First-principles data

Mo(PF$_{2}$)(PF$_{3}$)$_{2}$_ads on molybdenum (110) by rev-vdW-DF2 -> net Bader charge on the adsorbate -1.06 e, work function change on adsorption (one adsorbate per 1.75 nm²) 0.46 eV, highest harmonic wavenumber of the adsorbate 803 cm-1
Ru(CH$_{2}$CHCHCH$_{2}$) on O-precovered Ru(0001) (11.8 O/nm²), supercell area of 1.02 nm² by rev-vdW-DF2 -> net Bader charge on the adsorbate 0.68 e, work function change on adsorption -1.36 eV, highest harmonic wavenumber of the adsorbate 3117 cm-1
Ta(HBr)(NH$_{2}$) adsorbed on the nitrogen-terminated (10$\bar{1}$1) face of epsilon-phase TaN by rev-vdW-DF2 -> net Bader charge on the adsorbate 0.68 e, work function change on adsorption (one adsorbate per 1.12 nm²) -0.84 eV, highest harmonic wavenumber of the adsorbate 3431 cm-1
Mo(NtBu)2(NMe2)2 adsorbed on amorphous SiO2 with 2.1 OSiMe3 and 2.1 OH per nm², molecular adsorption, coverage 0.69 nm⁻² by r²SCAN+rVV10 (remark: one small patch, and a learned potential made the glass; the surface is metastable, as it has a lower form) -> net Bader charge on the adsorbate 0.02 e, vacuum level shift on adsorption -0.05 eV
CF$_{3}$_ads on rhodium (211) by rev-vdW-DF2 -> net Bader charge on the adsorbate -0.35 e, work function change on adsorption (one adsorbate per 1.07 nm²) 0.47 eV, highest harmonic wavenumber of the adsorbate 1032 cm-1
CCO_ads on tungsten (110) by rev-vdW-DF2 -> net Bader charge on the adsorbate -1.60 e, work function change on adsorption (one adsorbate per 1.14 nm²) 0.24 eV, highest harmonic wavenumber of the adsorbate 1494 cm-1
acac adsorbed on Al-terminated θ-CuAl2(001) precovered with 10.9 O per nm², 1.83 nm² cell, acac: acetylacetonate by rev-vdW-DF2 (remark: the surface itself rearranges; the layer rearranges into a higher form than its reference, and a lower one may exist; an adsorbed state may be short-lived; the layer has a lower arrangement that the search missed) -> net Bader charge on the adsorbate -2.48 e, work function change on adsorption -0.45 eV, highest harmonic wavenumber of the adsorbate 3044 cm-1
BCl3 adsorbed on bare Ge(100), with buckled dimers (p(2×2)), coverage 0.78 per nm², intact by r²SCAN+rVV10 (remark: partly dissociated, with a bond stretched by over 18%; at best metastable, as a reacted form is lower in r2SCAN+rVV10) -> net Bader charge on the adsorbate -0.62 e, vacuum level shift on adsorption 0.54 eV
acetone adsorbed on fluorinated α-Al2O3(0001), with 15.3 bridging F per nm², molecular adsorption, coverage 0.73 nm⁻² by r²SCAN+rVV10 -> net Bader charge on the adsorbate 0.02 e, vacuum level shift on adsorption -0.24 eV
HNMe2 adsorbed on TiN(111), with a full layer of O in the places of the next N, and H on one O in three, molecular adsorption, coverage 1.08 nm⁻² by r²SCAN+rVV10 (remark: an idealized termination; at best metastable, as a reacted form is lower in r2SCAN+rVV10) -> net Bader charge on the adsorbate 0.18 e, work function change on adsorption -1.17 eV
CHCHCCHCHC adsorbed on Co(0001) by rev-vdW-DF2 -> net Bader charge on the adsorbate -1.32 e, work function change on adsorption (one adsorbate per 0.85 nm²) -0.81 eV, highest harmonic wavenumber of the adsorbate 3056 cm-1
tricarbonyl(1,3-cyclohexadiene)ruthenium adsorbed on bare Cu(111), coverage 1.14 per nm², intact by r²SCAN+rVV10 (remark: at best metastable, as a reacted form is lower in r2SCAN+rVV10) -> net Bader charge on the adsorbate -0.34 e, work function change on adsorption -1.27 eV